Computed values

thermal Mo ALD on Mo(111) using sequential pulses of CpMo(CO)2(allyl), O2 and H2 (doses: 10 Pa for 2 s then 100 Pa for 10 s then 100 Pa for 10 s, with 5 s purges) was studied in a mean-field microkinetic model on rev-vdW-DF2 (worse than guessing on published processes) (remark: this model missed its lab check; the precursor already loosens a ligand as it lands; the model has no sink for the precursor's carbon, so any that stays limits growth; no sign that the precursor is stable; saturation is unsure, as dense layers rebuild the surface; rests on which adsorbates are assumed to crowd each other; the precursor may go on decomposing, so the real window may end far lower; the film may be impure), where its highest temperature of the ALD window (scanned from 50 to 400 °C) equals 400 °C.